Calculated properties

polar orthorhombic (Pca21) ZrO2 with N on 3.12% of the anion sites and compensating vacancies on 1.56% of the O sites, (111) film at +2% biaxial strain, Zr32O61N2 cell, uniform polarization reversal through the tetragonal structure by r2SCAN (remark: the same calculation in r2SCAN+rVV10 missed its lab check; probably an upper bound; the tetragonal structure is distorted; real films switch at far lower fields) → Ec,int from the path's maximum slope, forward direction 6.7 MV/cm, homogeneous-switching coercive field from the path's steepest slope, backward 4.4 MV/cm
wurtzite ZnO with Be on 25% of the cation sites, (0001) film at +1% biaxial strain, one quasi-random Zn36Be12O48 cell, uniform polarization reversal through the layered hexagonal structure by PBEsol (remark: the same calculation in r2SCAN+rVV10 missed its lab check; real films switch at far lower fields) → Ec,int from the path's maximum slope, forward direction 27.1 MV/cm, homogeneous-switching coercive field from the path's steepest slope, backward 28.5 MV/cm
polar orthorhombic (Pca21) ZrO2 with Lu on 6.25% of the cation sites and compensating vacancies on 1.56% of the O sites, (001) film at -2% biaxial strain, one quasi-random Zr30Lu2O63 cell, uniform polarization reversal through the tetragonal structure by r2SCAN (remark: the same calculation in r2SCAN+rVV10 missed its lab check; real films switch at far lower fields) → Ec,int from the path's maximum slope, forward direction 7.8 MV/cm, homogeneous-switching coercive field from the path's steepest slope, backward 6.6 MV/cm
Pca2₁ HfO2 with 6.25% Nd on cation sites, compensated by vacancies on 1.56% of O sites, (111) film with εxx = εyy = +2% in the film plane, one Hf30Nd2O63 SQS supercell, homogeneous reversal via space group Pbcm, O atoms traversing the cation planes by r2SCAN+rVV10 (remark: this method missed its lab check; real films switch at far lower fields) → Ec,int from the path's maximum slope, forward direction 19.5 MV/cm, homogeneous-switching coercive field from the path's steepest slope, backward 18.2 MV/cm
wurtzite GaN with Mg on 16.7% of the cation sites and Si on 16.7% of the cation sites, (0001) film at +2% biaxial strain, one quasi-random Ga32Mg8Si8N48 cell, uniform polarization reversal through the layered hexagonal structure by LDA (remark: the same calculation in r2SCAN+rVV10 missed its lab check; real films switch at far lower fields) → Ec,int from the path's maximum slope, forward direction 34.6 MV/cm, homogeneous-switching coercive field from the path's steepest slope, backward 34.8 MV/cm
HfO2 in the polar orthorhombic Pca2_1 structure with Se substituted on 3.12% of the anion sites, crossing pathway (O through the cation planes, via Pbcm), uniform ferroelectric switching in a Hf32O62Se2 supercell at zero stress by r2SCAN (remark: the same calculation in r2SCAN+rVV10 missed its lab check; real films switch at far lower fields) → Ec,int from the path's maximum slope, forward direction 13.5 MV/cm, homogeneous-switching coercive field from the path's steepest slope, backward 13.5 MV/cm
Pca2₁ HfO2 with 6.25% Li on cation sites, compensated by vacancies on 4.69% of O sites, unstressed, one Hf30Li2O61 SQS, uniform polarization inversion, SA-type oxygen displacement across the cation planes, Pbcm structure on the path by PBEsol (remark: the same calculation in r2SCAN+rVV10 missed its lab check; real films switch at far lower fields) → Ec,int from the path's maximum slope, forward direction 22.1 MV/cm, homogeneous-switching coercive field from the path's steepest slope, backward 17.9 MV/cm
Pca2₁ Hf0.5Zr0.5O2 with 3.12% Sr on cation sites, compensated by vacancies on 1.56% of O sites, (001) thin film, in-plane biaxial strain -3%, one Zr16Hf15SrO63 quasirandom supercell, homogeneous ferroelectric switching along the polar/spacer layer-exchange path by PBEsol (remark: the same calculation in r2SCAN+rVV10 missed its lab check; real films switch at far lower fields) → Ec,int from the path's maximum slope, forward direction 11.4 MV/cm, homogeneous-switching coercive field from the path's steepest slope, backward 9.8 MV/cm